Computed values

Compound; Space group; System; Method; Remark; Result
α-cristobalite SiO2(101) with 4.9 single silanols per nm²; -; band of the Si-O stretch of OH bonded to Si (one mode per cell) at the reacting site after the step O-MoCl4* + H2S → O-MoCl3(SH)* + HCl (earlier: MoCl5 binds at O-H and loses Cl as HCl), 1.6 nm² cell; rev-vdW-DF2; "such values missed their lab check in r2SCAN+rVV10; the product may have lower forms"; harmonic wavenumber 877 cm-1
o-hafnium(IV) oxide; Pca2₁, No. 29; C-H pair (C_O–Hᵢ), charge +3, at a 3-fold site of O, C1 symmetry, local vibrational mode: the 2nd highest of 5, a bend or wag of H across its bond to C; HSE06 at r²SCAN's lattice; -; harmonic wavenumber 1381 cm-1
Si(110) surface with all other sites capped by H; -; "band of the bend of SiH bonded to three Si (the higher in wavenumber of 2 such; 2 modes per cell) at the reacting site after the step Ge2H6(g) → GeH3* + GeH3* (at two bonded surface atoms (bare Si and bare Ge)), in-plane cell area of 1.3 nm²"; r²SCAN+rVV10; the product may have lower forms; "harmonic wavenumber (intensity-weighted mean) 654 cm-1; harmonic wavenumber with D in place of H 480 cm-1"
bare Ru(0001); -; "band of the antisymmetric deformation of CH3 bonded to C (the lower in wavenumber of 2 such; one mode per cell) at the reacting site after the step AlMe2(OiPr) → AlMe(OiPr)* + Me*, 1.0 nm² cell"; rev-vdW-DF2; "such values missed their lab check in r2SCAN+rVV10; the product may have lower forms"; harmonic wavenumber 1380 cm-1
beta-trisilicon tetranitride; -; B-P pair (BSi–PSi), charge +1, C1 symmetry, local vibrational mode: the highest of 2 found about its light atoms, in a phonon gap; r2SCAN; "its lab check passed, but had no case like this; the defect has a further local mode, which wasn't calculated"; "harmonic wavenumber 818 cm-1; harmonic wavenumber (84-site cell, one k-point) 809 cm-1"